crystal & symmetry & method & remark & structural energy difference relative to the P31m form [meV/atom] \\
\hline
HfNi & R$\bar{3}$m, No. 166 & WC & doubtful: it includes the strain energy of another functional's geometry & 284.9 \\